Crystal, Case, Theory, Remark, Result
"InGaZnO4 (amorphous, low density, 5.24 g/cm³)", "In atom (neighbours O at 2.11, 2.16, 2.19 and 2.29 Å; H at 1.77 Å; nearest metal Zn at 3.12 Å; 1.77 Å from the defect) at interstitial H (charge -1; as H on metal; nearest metals In at 1.8 Å, In at 2.9 Å, Zn at 3.3 Å, In at 3.4 Å and Zn at 3.5 Å)", HSE06 ΔSCF on r2SCAN geometries, "not checked against measurements; a learned potential made the glass; usually not the lowest form at this charge; without the cell's charged background, about 0.2 eV higher per unit of positive charge", In 3d core-level binding energy shift relative to the In average in the defect-free film -0.24 eV
amorphous SiO2 with a surface OH density of 4.1 nm⁻², "surface O atom (bonded to H and Si, and to Al of the adsorbate; donating an H bond to O; 0.1 Å below the adsorbate-free surface's top heavy atom) beside intact adsorbed AlMeCl2, at a coverage of 0.69/nm²", r2SCAN+rVV10, "one small patch, and a learned potential made the glass; the surface is metastable, as it has a lower form", O–H bond length 1.05 Å; O–Si bond length 1.64 Å; O–Al bond length to the adsorbate 1.87 Å; H···acceptor distance of the hydrogen bond donated to O 1.41 Å